Compound & Symmetry & System & Method & Cell spin magnetic moment [μB] & Highest spin magnetic moment among all atomic sites [μB] \\
\hline
W$_2$Se$_3$Te & Pmm2 & Bi atom occupying a Te lattice site, 1 in every 4 substituted & MGGAC & 1.02 & 0.214 \\